{"compound": "Si5GeN8", "space_group": "Pm, #6", "system": "neutral interstitial germanium, supercell size: 28 atoms, reference: pure elements", "method": "DFT-PBE", "formation energy [eV]": 5.70}